{"compound": "InGaAl2B2Sb6", "space_group": "C2", "method": "LDA", "energy of mixing ΔE_mix (reference states: InAlBSb3 and GaAlBSb3, both in space group Imm2) [meV per atom]": 3.565}